compound	system	theory	remark	transition level above valence band of amorphous In2O3 (+1/0) [eV]	transition level above valence band of amorphous In2O3 (0/-1) [eV]
N on O's site with added F near the interface of amorphous HfO2 on amorphous In2O3	0.6 Å into the amorphous In2O3 from interface 1	TASK	one site in one model; a metastable level in HSE06; the glass itself may hold the carrier; includes a wider rearrangement of the stack; its depth differs with its charge; the same calculation in HSE06 missed its lab check	1.32	1.04